DFT results

TiSnSi2Se6 [R3]
functional: r2SCANh
calculated least direct gap: 1.34 eV
calculated band gap with spin-orbit coupling: 1.26 eV
density: 4.46 g/cm³
energy above competing phases: 47 meV/atom

F$_6$SrTe [I$\bar{4}$, no. 82]
functional: r²SCAN
volume: 21 Å³ per atom

MnTe2O5 [P42/nbc], (001) surface
functional: r2SCAN+U
surface energy: 0.7 J/m²

ordered Sn$_{0.75}$Ge$_{0.25}$ (001) [Pmma, no. 51]
functional: r²SCAN
work function: 4.3 eV

BaGa$_5$Si$_3$ [Pmm2, no. 25]
functional: r²SCAN
density: 4.85 g/cm³
energy above competing phases: 185 meV/atom
cohesive energy: 3.46 eV/atom
states at Fermi level: 0.15 per eV per atom

BeNb$_6$Sn (100) [Pm$\bar{3}$, no. 200]
functional: r²SCAN
surface energy: 2.0 J/m²

NiP$_2$Se$_7$ [C2, no. 5]
functional: r2SCAN+rVV10
energy of formation: -0.1 eV per atom

Ni$_2$Ti$_3$V [Fd$\bar{3}$m, no. 227]
functional: r²SCAN
energy of formation: -0.2 eV per atom

In2Ga4O9 [P-3c1]
functional: evGW0 from r2SCAN
least direct gap by evGW0: 4.46 eV

C$_3$Fe$_2$V$_2$ (112) [C2/m, no. 12]
functional: r²SCAN
surface energy: 1.4 J/m²

O$_7$SrW$_2$ [Cmc2$_1$, no. 36]
functional: r²SCAN
energy of formation: -2.6 eV per atom

ZrNbMoS5 [Cm]
functional: r2SCAN+rVV10
calculated least direct gap: 0.31 eV